Calculated properties

strontium tantalum oxide (Sr₄Ta₂O₉) (P6₃/m), n-type conduction; HSE06 with spin–orbit coupling; Seebeck coefficient at 600 K (doping 1e+18 per cm³): -571 μV/K; Seebeck coefficient at 600 K (doping 1e+19 per cm³): -374 μV/K; Seebeck coefficient at 600 K (doping 1e+20 per cm³): -190 μV/K; Seebeck coefficient at 600 K (doping 1e+21 per cm³): -64 μV/K
alpha-As2Te3 (C2/m), electrons; HSE06 with spin–orbit coupling; Seebeck coefficient at 600 K (doping 1e+18 per cm³): -479 μV/K; Seebeck coefficient at 600 K (doping 1e+19 per cm³): -303 μV/K; Seebeck coefficient at 600 K (doping 1e+20 per cm³): -155 μV/K; Seebeck coefficient at 600 K (doping 1e+21 per cm³): -65 μV/K